First-principles data

Calculations on adsorbed CH₂CH → adsorbed C₂H₂ + adsorbed H on η2-CuAl(001) with Al/Cu termination, lattice axes labelled so that b < c < a with RPBE//rev-vdW-DF2 yield an activation barrier from the adsorbed reactant of 1.03 eV. With RPBE//rev-vdW-DF2, we obtain for the reaction RhF* → Rh* + F* on Rh(111) precovered with 11.9 Zn per nm² (1.01 nm² cell) an activation barrier from the adsorbed reactant of 0.17 eV and an energy of the transition state less that on the clean surface, both relative to the gas of -1.91 eV.